First-principles data

Q: What does r2SCAN give for SrPtTeO6 [P312]?
A: The hole mass (harmonic mean over directions) is 3.195 m_e.

Task: estimate the PBEsol result for BaAl2S4 (barium thioaluminate) [I422, No. 97] (remark: doubtful).
Answer: hole mass (harmonic mean over directions) 1.144 m_e

Task: estimate the PBEsol result for Cs6OTe2 [P-3m1, No. 164] (remark: doubtful: two programs disagree under PBEsol).
Answer: hole mass (harmonic mean over directions) 1.159 m_e

Task: estimate the rVV10 result for PtSe2Cl6 [P-1, No. 2] (remark: doubtful).
Answer: hole mass (harmonic mean over directions) 1.164 m_e

Q: What does r2SCAN give for Cs2KLa3Te3Se3 [P1]?
A: The hole mass (harmonic mean over directions) is 0.709 m_e, the highest zone-centre vibration of the computed cell is 155.0 cm⁻¹ and the energy of mixing from Cs2KLa3Te6 and Cs2KLa3Se6 in the C2/m structure is 7.160 meV/atom.

Q: What does TASK give for ordered AgGa0.5Al0.5O2 [P-6m2, No. 187] (remark: doubtful)?
A: The hole mass (harmonic mean over directions) is 1.304 m_e.

Task: estimate the LDA result for Cs2NaInBr2Cl4 [I4/mmm, No. 139].
Answer: hole mass (harmonic mean over directions) 1.166 m_e

Q: What does r²SCAN+rVV10 give for Ba2SrPbPt2O6 [Cm, No. 8]?
A: The hole mass (harmonic mean over directions) is 1.598 m_e and the energy of mixing from BaSrPtO3 and BaPbPtO3 in the C2/m structure is -0.922 meV/atom.

Q: What does r²SCAN+D4 give for Cd3Al2Se6 (cadmium aluminum selenide) [R3, No. 146]?
A: The hole mass (harmonic mean over directions) is 0.756 m_e.

Task: estimate the r²SCAN+D4 result for LaAuS2 (lanthanum gold sulfide) [C2/m, No. 12] (remark: doubtful).
Answer: hole mass (harmonic mean over directions) 1.035 m_e

Q: What does PBEsol give for Li2MgGeSe3S [P1, No. 1]?
A: The hole mass (harmonic mean over directions) is 0.574 m_e, the shear modulus (Hill average) is 13.47 GPa, the Young's modulus (Hill average) is 35.91 GPa, the highest zone-centre vibration of the computed cell is 390.4 cm⁻¹, the energy of mixing from Li2MgGeS4 and Li2MgGeSe4 in the I-4 structure is 1.764 meV/atom and the Poisson's ratio (Hill average) is 0.333.

Q: What does PBEsol give for ordered Ba0.25Sr0.75HP [Imm2, No. 44]?
A: The hole mass (harmonic mean over directions) is 0.598 m_e.